{"formula": "rhombohedral InGaNAs", "sg": "R3m", "xc": "PET-OMat-S (machine-learned potential)", "remark": "without LO-TO splitting", "top optical phonon [cm⁻¹]": 520}
{"formula": "GeMg2Se3", "sg": "P-3m1", "xc": "PET-OMat-S (machine-learned potential)", "remark": "without LO-TO splitting", "top optical phonon [cm⁻¹]": 300}
{"formula": "MoSTe", "sg": "R3m", "case": "+3.6% biaxial strain in the (0001) plane", "xc": "PBE+D3(BJ)", "remark": "without LO-TO splitting", "top optical phonon [cm⁻¹]": 395}
{"formula": "monoclinic NaAgO₂", "sg": "C2/m", "xc": "PET-OMat-S (machine-learned potential)", "remark": "without LO-TO splitting", "top optical phonon [cm⁻¹]": 554}
{"formula": "MoPdSi", "sg": "F-43m", "xc": "PET-OMat-S (machine-learned potential)", "remark": "without LO-TO splitting", "top optical phonon [cm⁻¹]": 224}
{"formula": "rhombohedral PbSiPAs", "sg": "R3m", "xc": "LDA", "remark": "without LO-TO splitting", "top optical phonon [cm⁻¹]": 531}
{"formula": "In2ZnGe", "sg": "Cmcm", "xc": "SevenNet-0 (machine-learned potential)", "remark": "doubtful: it relaxed to a cell whose proportions differ from the given one's by over 8%; without LO-TO splitting", "top optical phonon [cm⁻¹]": 212}
{"formula": "tetragonal BaPd₂Bi₂", "sg": "P4/mmm", "xc": "r2SCAN", "remark": "without LO-TO splitting", "top optical phonon [cm⁻¹]": 161}
{"formula": "InScN2", "sg": "P3m1", "case": "-2% uniaxial strain along [1-100]", "xc": "PBEsol", "remark": "without LO-TO splitting", "top optical phonon [cm⁻¹]": 566}
{"formula": "TiCu", "sg": "R-3m", "xc": "PBEsol", "remark": "without LO-TO splitting", "top optical phonon [cm⁻¹]": 249}
{"formula": "rhombohedral CuAlSSe", "sg": "R3m", "case": "-2.25% biaxial strain in the (11-20) plane, other dimensions held", "xc": "PBE", "remark": "without LO-TO splitting", "top optical phonon [cm⁻¹]": 519}
{"formula": "cubic strontium sulphide", "sg": "Fm3̄m", "case": "on the lattice of SrSe", "xc": "r2SCAN", "remark": "without LO-TO splitting", "top optical phonon [cm⁻¹]": 140, "experiment": "unstrained SrS (NaCl type, Fm-3m): zone-centre TO phonon = 194 cm⁻¹"}